How well do first-principles methods describe Na2PtH6 (Fm-3m)?

Lattice constant a
- lab: 7.34 Å
- calculated, GGA-PBEsol: 7.236 Å
- calculated, r²SCAN: 7.246 Å